Simulation summary

tin oxide (SnO$_2$) [Fd$\bar{3}$m] was studied in GGA-PBE, where its formation energy from the elements equals -1.2 eV atom⁻¹. When SnO2 (rutile, P42/mnm) is measured, the formation enthalpy is -138.8 kcal/mol.